Computed values

[HSE] mercury(I) nitrite (#14): calculated band-gap energy = 3.27 eV
[HSE] Cu2 Ge1 S3 Se1 Zn1 (#8): calculated band-gap energy = 1.46 eV
[HSE06+D3] Bi2 Ge1 S4 (#166): calculated band-gap energy = 1.04 eV
[r²SCAN] Cl1 S1 V1 (#12): calculated band-gap energy = 0.60 eV
[DD-r2SCANH with spin-orbit coupling] tin iridium selenide SnIrSe (#14): calculated band-gap energy = 0.76 eV
[r²SCAN] La-In compound LaIn₅ (#123): calculated band-gap energy = 0.00 eV
[HSE] Bi1 F20 Sb3 (#5): calculated band-gap energy = 4.54 eV
[GW (G0W0@r2SCAN)] Al2 C1 N1 O1 Sc1 (#166): calculated band-gap energy = 1.43 eV
[HSE] barium indium phosphide Ba₃In₂P₄ (#15): calculated band-gap energy = 1.84 eV
[DD-r2SCANH] N2 O3 Ti3 (#63): calculated band-gap energy = 2.80 eV
[r²SCAN] Ag1 P3 S6 (#13): calculated band-gap energy = 2.02 eV
[HSE] Bi2GeO5 (Cmc21): calculated band-gap energy = 3.87 eV; vs measured: Bi2GeO5 (orthorhombic, Cmc21): optical gap = 3.35 eV (powder, nanostructure, from absorption edge near 370 nm, nanosheet microflowers, UV-vis diffuse reflectance)